First-principles data

cadmium arsenide (CdAs) (Pbca, orthorhombic) by PBE => V/N 24.7 A^3/atom
VTiCN (R3m, rhombohedral) by LDA => V/N 8.9 A^3/atom
Ta3Nb3PN5 (C2) by LDA => V/N 11.3 A^3/atom
ordered Hf0.5Zr0.5Se2 (C2/m, monoclinic) by PBE+D3(BJ) => V/N 24.2 A^3/atom